the gas-phase ligand exchange Rh(acac)(cod) + SiH2I2 → Rh(cod)I + SiH2IOC(CH3)(CHC(CH3)(O)), acac: acetylacetonate, cod: 1,5-cyclooctadiene by ωB97X-D3(BJ) => Rh-I distance (new bond in the first product) 2.56 Å, Rh-I Mayer bond order (new bond in the first product) 0.90, Hirshfeld charge on the Rh in the first product 0.31 e, Si-O distance (new bond in the second product) 1.72 Å, Si-O Mayer bond order (new bond in the second product) 1.44, Hirshfeld charge on the Si in the second product 0.33 e